{"formula": "Se6TiZr2", "case": "sheet", "xc": "RPBE", "remark": "doubtful: the cell and its end members may not have kept one structure", "ΔE_mix vs. isostructural 2D TiSe2 and 2D ZrSe2 [meV per atom]": 14.63}